Computed values

| crystal | space group | case | theory | remark | substitutional energy [eV] |
|---|---|---|---|---|---|
| CuAu-type copper indium sulfide | - | substitutional Ni on the In site, sublattice concentration 1/8 | r²SCAN+rVV10 | - | 1.19 |
| δ-WN | P-6m2 | As substituting for W, 1 in 18 | r2SCAN | - | 2.18 |
| Cu<sub>2</sub>FeSiSe<sub>4</sub> | Fmm2 | substitutional Al on the Si site, sublattice concentration 1/4 | PBEsol | - | -0.95 |
| YPdZn4 | F-43m | Zr substituting for Y, 1 in 4 | HSE06 | - | 0.78 |
| Sc<sub>4</sub>C<sub>3</sub> | I-43d | substitutional As on the C site, sublattice concentration 1/12 | r²SCAN+D3(BJ)-ATM | - | 0.08 |
| In<sub>2</sub>Al<sub>3</sub>As<sub>4</sub>Sb | I-4m2 | substitutional Sn on the As site (site 2 of 2), sublattice concentration 1/12 | r2SCAN | - | 2.11 |
| L12 TiCo<sub>3</sub> | - | substitutional Mn on the Ti site, sublattice concentration 1/8 | PBEsol | - | 1.02 |
| tetradymite-type Sb<sub>2</sub>SeTe<sub>2</sub> | - | substitutional Ge on the Te site, sublattice concentration 1/14 | HSE06+D3(BJ) | doubtful: it includes the strain energy of another functional's geometry | 1.41 |
| Au<sub>3</sub>Cu | Pm-3m | substitutional Pt on the Au site, sublattice concentration 1/24 | PBEsol | - | -0.21 |
| InGaAl3N5 | Cm | C_N defect (next to 2 Al, 1 Ga and 1 In), 1 in every 15 substituted | BLYP | doubtful: it includes the strain energy of another functional's geometry | 3.42 |
| Al2SiO5 | Pnnm | H substituting for O (site 4 of 4), 1 in 20 | PBEsol | - | 7.21 |
| AgSn2 | I4/mmm | Ga substituting for Sn, 1 in 18 | AM05 | doubtful: it includes the strain energy of another functional's geometry | 0.16 |
| delta-tungsten carbide | - | substitutional vanadium on the W site, sublattice concentration 1/18 | PBEsol | - | 0.16 |
| Cu2HfAs2 | P-3m1 | Si substituting for As, 1 in 18 | HSE06 | - | 0.74 |
| SnSi<sub>3</sub> | P3m1 | substitutional As on the Si site (site 3 of 9), sublattice concentration 1/27 | r2SCAN | - | 0.07 |
| CaRhGe<sub>3</sub> | I4mm | substitutional Cd on the Ca site, sublattice concentration 1/5 | rMS-RPBEl | doubtful: it includes the strain energy of another functional's geometry | 2.84 |
| Zr2NbSi2 | P4/mbm | W substituting for Nb, 1 in 6 | PBEsol | - | 0.62 |
| δ-Al<sub>3</sub>Ni<sub>2</sub> | - | substitutional Pd on the Al site (6-fold site), sublattice concentration 1/18 | r2SCAN | - | 1.73 |
| Ba2ZnBi2 | Cmc21 | Sn substituting for Bi (8-fold site), 1 in 12 | PBEsol | - | 0.84 |
| Sn<sub>5</sub>Ge<sub>7</sub> | P3 | substitutional As on the Ge site (next to 4 Sn), sublattice concentration 1/21 | HSE06 | - | 0.06 |
| Ti<sub>4</sub>AuSbN<sub>2</sub> | P-6m2 | substitutional Pb on the Sb site, sublattice concentration 1/4 | r²SCAN+SOC | - | 0.40 |
| Zr<sub>3</sub>Cu<sub>4</sub>Ge<sub>2</sub> | P31m | substitutional Pt on the Cu site (9-fold site), sublattice concentration 1/12 | PBEsol | - | -1.04 |
| mitrofanovite Pt3Te4 | R-3m | Se substituting for Te (site 1 of 2), 1 in 16 | HSE06 | doubtful: it includes the strain energy of another functional's geometry | 0.19 |
| Ga<sub>5</sub>Al<sub>3</sub>As<sub>6</sub>Sb<sub>2</sub> | Pm | substitutional Se on the Sb site (next to 1 Al and 3 Ga), sublattice concentration 1/4 | PET-OMAD-S (machine-learned potential) | - | -0.82 |
| Sc<sub>2</sub>Ni | Fd-3m | substitutional Fe on the Ni site, sublattice concentration 1/8 | PET-OMat-S+D3(BJ) (machine-learned potential) | - | 0.82 |
| Mg<sub>2</sub>CuInSe<sub>4</sub> | Cm | substitutional Zn on the In site, sublattice concentration 1/6 | r²SCAN+D3(BJ) | doubtful: it includes the strain energy of another functional's geometry | 0.17 |
| W2MoAl3N6 | P3m1 | In substituting for Mo, 1 in 4 | HSE06 | doubtful: it includes the strain energy of another functional's geometry | 2.71 |
| KSn2I5 | Fmmm | In substituting for Sn, 1 in 8 | AM05 | - | 0.55 |
| Sc<sub>4</sub>AsSbBi<sub>2</sub> | P2/m | substitutional Sn on the Bi site (site 1 of 2), sublattice concentration 1/8 | LDA | doubtful: it includes the strain energy of another functional's geometry | 0.80 |
| MgMoRh<sub>2</sub> | P4/mmm | substitutional Ca on the Mg site, sublattice concentration 1/8 | GAM | - | 1.37 |
| Rb<sub>2</sub>Pt<sub>3</sub>Se<sub>4</sub> | Fmmm | substitutional Ba on the Rb site, sublattice concentration 1/8 | PET-MAD-S 1.6 (machine-learned potential) | - | -1.22 |
| Ga2SiTe | I-42d | P substituting for Si, 1 in 8 | PBEsol | - | -0.15 |